Computed values

1. Nb8FeCoSi2 in P422: GGA-PBE density 7.870 g/cm³, mean distance to the nearest neighbour 2.568 Å, lattice constant a 6.178 Å, lattice constant c 5.054 Å, mean distance from Fe to its 10 nearest neighbours 2.576 Å, mean distance from Co to its 10 nearest neighbours 2.578 Å
2. β-digallium triselenide: GGA-PBEsol shortest distance between two atoms 2.356 Å